Calculated properties

[WC] Fe3PdN in Pm-3m: density of states N(E) averaged over approximately E_F ± 0.4 eV = 0.921 states/eV per atom, DOS spin polarization near E_F = -60.42 %, max. atomic spin moment m_s = 2.540 Bohr magnetons
[DFT-PBE] AgZr2 in I4/mmm, (001) surface, 12.1 Å film: calculated band-gap energy = 0.00 eV
[DFT (LDA)] TaNbVN3 in P3m1, C substituting for N (next to 3 Ta and 3 V), 1 in 12: unit cell dimension a = 2.866 Å, c lattice constant = 8.296 Å, mean dopant–neighbour distance over the 6 closest atoms = 2.141 Å, lattice volume change on a per-atom basis = 0.408 %
[rigid-ion Morse (force field)] GeSnO4 in P21/c: volume per atom = 10.6 Å³ per atom
[EAM (force field)] CsCl-type MgPd in Pm-3m, (110) surface, 4.5 Å film: specific surface energy = 0.53 J/m2
[DFT-PBE] AuPdZn₂ (110) in No. 225, thickness t = 6.6 Å: average nearest-neighbor distance ⟨d_NN⟩ = 2.666 Å, height difference between the highest and lowest nuclei in the film = 4.576 Å, shortest nearest-neighbor distance = 2.595 Å
[DFT-PBEsol] HfZrTiN₃ in No. 44: unit cell dimension a = 3.136 Å, cell parameter along the b axis = 4.444 Å, c lattice constant = 9.399 Å
[DFT (LDA)] InSbTe3 in R3m, sheet, 2 layers: cleavage energy = 0.32 J/m2
[DFT (r2SCAN)] MgAg₂Al in No. 225: density of states N(E) averaged over approximately E_F ± 0.4 eV = 0.218 states/eV per atom
[DFT (LDA)] Mg2GeSiO6 in R3, In substituting for Si, 1 in 4: total spin magnetic moment of the cell = 0.983 Bohr magnetons, max. atomic spin moment m_s = 0.074 Bohr magnetons
[DFT-PBE] MoRu (112̄0) in No. 187, thickness t = 9.6 Å: density of states N(E) averaged over approximately E_F ± 0.2 eV = 1.023 states/eV per atom
[DFT (LDA)] AlCu (112̄0) in No. 187, thickness t = 5.5 Å: density of states N(E) averaged over approximately E_F ± 0.2 eV = 0.486 states/eV per atom
[DFT (LDA)] Pb₃C₂Ge (112̄0) in No. 156, thickness t = 6.0 Å: ionization energy = 4.00 eV
[DFT-PBE] LiMg2Pt in R-3m, under +2% of biaxial strain in the (111) plane: density of states N(E) averaged over approximately E_F ± 0.4 eV = 0.357 states/eV per atom
[DFT (r2SCAN)] Ta₄NbMoC₆ in No. 8: mass per unit volume = 12.32 g/cc, average nearest-neighbor distance ⟨d_NN⟩ = 2.197 Å, unit cell dimension a = 13.74 Å, cell parameter along the b axis = 3.153 Å, c lattice constant = 6.295 Å, conventional unit cell angle β = 103.3 °
[DFT-PBE] TiNi₂AuZn₂ (110) in No. 99, thickness t = 6.3 Å: calculated band-gap energy = 0.00 eV
[rev-vdW-DF2] B2CSe in R3m, sheet, 3 layers: average nearest-neighbor distance ⟨d_NN⟩ = 1.745 Å, geometric thickness (center to center of the outermost atoms) = 14.69 Å, average spacing between neighboring layers = 5.933 Å
[DFT (r2SCAN)] Hf₃S₂Se₂Te₂, Te-site As (As_Te) in a sheet, on 1 of 6 sublattice sites (remark: doubtful): work function Φ = 5.64 eV
[DFT-PBE] rock-salt TaC in Fm-3m, (110) surface, 11.0 Å film: calculated band-gap energy = 0.00 eV
[DFT-PBE] CoPtGeSi (100) in No. 4, thickness t = 9.6 Å: average nearest-neighbor distance ⟨d_NN⟩ = 2.386 Å, height difference between the highest and lowest nuclei in the film = 8.001 Å, shortest nearest-neighbor distance = 2.325 Å
[DFT-PBE] FeNbO₄ in No. 65: unit cell dimension a = 6.577 Å, cell parameter along the b axis = 6.759 Å, c lattice constant = 3.062 Å
[DFT-PBE] TaMoSe4, sheet: unit cell dimension a = 3.405 Å, cell parameter along the b axis = 5.907 Å, geometric thickness (center to center of the outermost atoms) = 3.350 Å
[DFT-PBEsol] Au, thin (111)-oriented layer, about 7 Å thick, with iron in place of the outermost gold: work function Φ = 4.42 eV
[DFT-PBE] MnSb (112̄0) in No. 194, thickness t = 6.0 Å (remark: doubtful: it includes the strain energy of another functional's geometry): specific surface energy = 1.06 J/m2